Crystal, System, Theory, Remark, Result
oxidation by aqueous H₂O₂ of the Si–Si bond in silicon modeled as a SiF₃–SiH(SiH₃)₂ cluster, "stepwise oxidative pathway, 1 M etchant, 3 added explicit waters", ωB97M-V/SMD//B3LYP-D4, this method missed its lab check, "ΔEel(separated reactants → reactant complex) -28.7 kJ/mol; TS1 electronic energy relative to infinitely separated reactants (Si-O bond forming, H transferring) -19.9 kJ/mol; ΔEel(separated reactants → intermediate adduct) -33.6 kJ/mol; electronic energy of the second transition state relative to the separated reactants, Si-O forms, Si-Si breaks, O-O breaks and H transfer -0.8 kJ/mol; ΔEel(separated reactants → product complex) -571.0 kJ/mol"
the aqueous cleavage of the Si-B bond of SiH2(OH)-BH3⁻ (a cluster model of boron-doped silicon) by acid hydrolysis with H3O⁺, "3 further explicit waters, etchant at 1 mol/L, direct path with no adduct", ωB97M-V/SMD//B3LYP-D4, "this method missed its lab check; probably too high, as the hydronium must stay beside the bond", ΔEel(separated reactants → reactant complex) -48.8 kJ/mol; TS1 (H transfer) ΔEel vs. infinitely separated reactants 12.9 kJ/mol; intermediate (bond intact) ΔEel vs. infinitely separated reactants -64.8 kJ/mol; electronic energy of the second transition state relative to the separated reactants (Si-O forms and Si-B breaks) -49.4 kJ/mol; ΔEel(separated reactants → product complex) -129.3 kJ/mol
"the aqueous cleavage of the Si-Si bond of Si(OH)2-Si on an edge of a ten-atom cage cut from silicon and capped with H, as on a (100) face (a cluster model of silicon) by water (helped by NH3)", "3 further explicit waters, etchant at 1 mol/L, associative path", ωB97M-V/SMD//B3LYP-D4, this method missed its lab check, "ΔEel(separated reactants → reactant complex) -61.1 kJ/mol; TS1 electronic energy relative to infinitely separated reactants (Si-O bond forming, H transferring) -20.5 kJ/mol; ΔEel (separated reactants → INT1 adduct) -44.7 kJ/mol; ΔEel(TS2, Si–Si cleavage) vs. separated reactants -41.1 kJ/mol; electronic energy of the second intermediate (bond cleaved, new group on the central atom) relative to the separated reactants -73.9 kJ/mol; electronic energy of the hydrogen-transfer transition state (TS3) referenced to the infinitely separated reactants -41.1 kJ/mol"
aqueous cleavage of the Si-O bond of SiH(CH₃)₂-OSiH₃ (a cluster model of a silylated oxide or low-k film) by HF with H₃O⁺, "3 more waters included explicitly, 1 mol dm⁻³ etchant with its components already associated, proceeds directly with no adduct", ωB97M-V/SMD//B3LYP-D4, this method missed its lab check, "ΔEel(separated reactants → reactant complex) -30.8 kJ/mol; electronic energy of the transition state with respect to the isolated reactants, Si-F bond forming while Si-O breaks with transfer of 2 H 14.8 kJ/mol; ΔEel(separated reactants → product complex) -47.1 kJ/mol"
"aqueous cleavage of the Si-C bond of the corner unit SiH-CH₂ of the Si₄(CH₂)₆ cage, H-terminated at its other corners (cluster model of SiC), by HF₂⁻", "direct mechanism with no adduct intermediate, 3 additional explicit waters, etchant concentration 1 mol/L", ωB97M-V/SMD//B3LYP-D4, this method missed its lab check, "ΔEel(separated reactants → reactant complex) -24.8 kJ/mol; electronic energy of the transition state in which Si-F forms, Si-C breaks and one H is transferred, measured from the separated reactants 109.3 kJ/mol; ΔEel(separated reactants → product complex) -97.2 kJ/mol"
the aqueous cleavage of the Hf-O bond of Hf(OH)3-OHf(OH)3 (a cluster model of HfO2) by H3PO4, "4 further explicit waters, etchant at 1 mol/L, a path on which the metal first binds the new group", ωB97M-V/SMD//B3LYP-D4, "this method missed its lab check; includes the metal's uptake of water; the metal may hold too few waters; forms with a further bridge, which can be much lower, were left out", "ΔEel(separated reactants → reactant complex) -232.9 kJ/mol; Eel(TS1, Hf-O formation) − Eel(separated reactants) -196.2 kJ/mol; electronic energy of INT1 (scissile bond intact, new group other than water bound to the metal) relative to the isolated reactants -262.9 kJ/mol; ΔE(TS2, H transfer) relative to separated reactants -210.2 kJ/mol; electronic energy, with respect to the isolated reactants, of the second intermediate with the bond unbroken and a new group other than H2O bound to the metal centre -216.5 kJ/mol; relative electronic energy of TS3 (Hf-O scission, separated reactants set to zero) -204.6 kJ/mol"
aqueous cleavage of the Si-Si bond of SiH(OSiH3)(SiH3)-SiH3 (a cluster model of silicon's native oxide) by water (helped by NH3), "3 extra explicit H2O, [etchant] = 1 M, associative pathway", ωB97M-V/SMD//B3LYP-D4, this method missed its lab check, "ΔEel(separated reactants → reactant complex) -27.4 kJ/mol; TS1 electronic energy relative to infinitely separated reactants (Si-O bond forming, H transferring) -10.1 kJ/mol; ΔEel (separated reactants → INT1 adduct) -29.2 kJ/mol; ΔEel(TS2, Si–Si cleavage) vs. separated reactants -18.1 kJ/mol; electronic energy of the second intermediate (bond cleaved, new group on the central atom) relative to the separated reactants -27.8 kJ/mol; electronic energy of the hydrogen-transfer transition state (TS3) referenced to the infinitely separated reactants -16.5 kJ/mol"
the aqueous cleavage of the Si-O bond of Si(OH)3-OH by H3PO4, "2 further explicit waters, etchant at 1 mol/L, associative path", ωB97M-V/SMD//B3LYP-D4, this method missed its lab check, "ΔEel(separated reactants → reactant complex) -42.9 kJ/mol; Eel(TS1, Si-O formation) − Eel(separated reactants) -10.9 kJ/mol; ΔEel (separated reactants → INT1 adduct) -12.6 kJ/mol; ΔE(TS2, H transfer) relative to separated reactants -6.0 kJ/mol; electronic energy of the adduct intermediate IM2 with respect to the separated reactants -22.0 kJ/mol; relative electronic energy of TS3 (Si-O scission, separated reactants set to zero) -20.8 kJ/mol"
aqueous oxidation of the Si-Sb bond of SiF3-SbH2 (a cluster model of antimony-doped silicon) by peracetic acid, "stepwise oxidative pathway, 1 M etchant, 3 added explicit waters", ωB97M-V/SMD//B3LYP-D4, this method missed its lab check, "ΔEel(separated reactants → reactant complex) -25.8 kJ/mol; TS1 electronic energy relative to infinitely separated reactants (Si-O bond forming, H transferring) -10.8 kJ/mol; ΔEel(separated reactants → intermediate adduct) -32.1 kJ/mol; electronic energy of the second transition state relative to the separated reactants (Si-O forms, Sb-O forms, Si-Sb breaks, O-O breaks and H transfer) -9.0 kJ/mol; ΔEel(separated reactants → product complex) -487.8 kJ/mol"
aqueous cleavage of the Si-H bond of SiH₃-H by OH⁻ with N(CH₃)₄⁺, "reactants plus 3 explicit H2O, preformed etchant complex conc. 1 M, associative mechanism", ωB97M-V/SMD//B3LYP-D4, this method missed its lab check, "ΔEel(separated reactants → reactant complex) -13.6 kJ/mol; Eel(TS1, Si-O formation) − Eel(separated reactants) -4.7 kJ/mol; ΔEel (separated reactants → INT1 adduct) -24.2 kJ/mol; electronic energy of the second intermediate (bond cleaved, new group on the central atom) relative to the separated reactants -4.1 kJ/mol; electronic energy of the hydrogen-transfer transition state (TS3) referenced to the infinitely separated reactants -0.5 kJ/mol; ΔEel(separated reactants → product complex) -95.0 kJ/mol"
the aqueous cleavage of the Si-C bond of Si(OH)F2-CH3 (a cluster model of a low-k organosilicate) by water (helped by ethylenediamine), "3 further explicit waters, etchant at 1 mol/L, associative path", ωB97M-V/SMD//B3LYP-D4, this method missed its lab check, ΔEel(separated reactants → reactant complex) -65.6 kJ/mol; electronic energy of the first transition structure (Si–O formation accompanied by 2 H transfers) measured from the reactants at infinite separation -21.4 kJ/mol; ΔEel(separated reactants → intermediate adduct) -75.7 kJ/mol; electronic energy of TS2 (Si-C bond cleavage and H transfer) relative to the separated reactants 78.4 kJ/mol; ΔEel(separated reactants → product complex) -139.6 kJ/mol
reaction of GaCl₂(H₂O)–OGa(OH)₂(H₂O) (model compound for Ga₂O₃) with HF and the H₃O⁺ ion that cleaves the Ga–O linkage in water, "3 more waters included explicitly, 1 mol dm⁻³ etchant with its components already associated, metal first takes up the new ligand", ωB97M-V/SMD//B3LYP-D4, "this method missed its lab check; includes the metal's uptake of water; the metal may hold too few waters; forms with a further bridge, which can be much lower, were left out", "ΔEel(separated reactants → reactant complex) -147.3 kJ/mol; Eel(TS1, Ga-F formation) − Eel(separated reactants) -127.1 kJ/mol; electronic energy of the uncleaved intermediate with a new non-water group attached to the metal, relative to the sum of the isolated reactant energies -138.9 kJ/mol; ΔEel(separated reactants → product complex) -134.5 kJ/mol"
the aqueous cleavage of the Si-Ge bond of SiH2(GeH3)-GeH3 (a cluster model of SiGe) by HF2⁻, "4 further explicit waters, etchant at 1 mol/L, associative path", ωB97M-V/SMD//B3LYP-D4, this method missed its lab check, "ΔEel(separated reactants → reactant complex) -22.4 kJ/mol; electronic energy of the first transition structure (Si–F formation accompanied by 2 H transfers) measured from the reactants at infinite separation 14.7 kJ/mol; ΔEel (separated reactants → INT1 adduct) -0.4 kJ/mol; electronic energy of the second intermediate (bond cleaved, new group on the central atom) relative to the separated reactants 24.1 kJ/mol; electronic energy of the third transition state relative to the separated reactants (Si-F forms and 2 H transfers) 33.4 kJ/mol; INT3 ΔEel vs. isolated reactants (bond broken, new group bound to the centre) 7.3 kJ/mol"
Si-Si bond cleavage in Si(SiH₃)₂(OH)-SiH₃ (a cluster model of silicon) by OH⁻ in aqueous solution, "4 extra explicit H2O, [etchant] = 1 M, associative pathway", ωB97M-V/SMD//B3LYP-D4, this method missed its lab check, "ΔEel(separated reactants → reactant complex) -81.0 kJ/mol; TS1 electronic energy relative to infinitely separated reactants (Si-O bond forming, H transferring) -30.0 kJ/mol; ΔEel (separated reactants → INT1 adduct) -67.7 kJ/mol; ΔEel(TS2, Si–Si cleavage) vs. separated reactants -40.5 kJ/mol; electronic energy of the second intermediate (bond cleaved, new group on the central atom) relative to the separated reactants -65.0 kJ/mol; electronic energy of the hydrogen-transfer transition state (TS3) referenced to the infinitely separated reactants -51.2 kJ/mol"
the aqueous cleavage of the Si-O bond of Si(GeH3)3-OH (a cluster model of SiGe) by water (helped by H3PO4), "3 further explicit waters, etchant at 1 mol/L, associative path", ωB97M-V/SMD//B3LYP-D4, this method missed its lab check, ΔEel(separated reactants → reactant complex) -49.1 kJ/mol; electronic energy of the first transition structure (Si–O formation accompanied by 2 H transfers) measured from the reactants at infinite separation 16.4 kJ/mol; ΔEel(separated reactants → intermediate adduct) 7.7 kJ/mol; second-transition-state electronic energy ΔE measured from the isolated reactants (Si–O bond scission accompanied by 2 H transfers) 10.8 kJ/mol; ΔEel(separated reactants → product complex) -40.6 kJ/mol
aqueous-phase Ge–H bond breaking induced by NH₂O⁻ in the GeH₂(SiH₃)–H cluster representing SiGe, "3 extra explicit H2O, [etchant] = 1 M, associative pathway", ωB97M-V/SMD//B3LYP-D4, this method missed its lab check, "ΔEel(separated reactants → reactant complex) -23.1 kJ/mol; Eel(TS1, Ge-O formation) − Eel(separated reactants) 34.9 kJ/mol; ΔEel(separated reactants → intermediate adduct) 24.7 kJ/mol; TS2 electronic energy referenced to the free reactants (Ge-H bond-breaking and H-transfer step) 76.9 kJ/mol; ΔEel(separated reactants → product complex) -9.1 kJ/mol"